DFT results

antipolar HfO2 (Pbca) with La at 12.5% of cation sites and 3.12% of O sites left vacant for charge compensation, dopants filling neighbouring cation planes sequentially, planes normal to c of the polar phase (no applied stress or strain, modeled with a Hf28La4O62 cell) was studied in r2SCAN+rVV10, where its average Bader charge of La equals 2.15 e, its average Bader charge of Hf equals 2.72 e and its average Bader charge of O equals -1.37 e.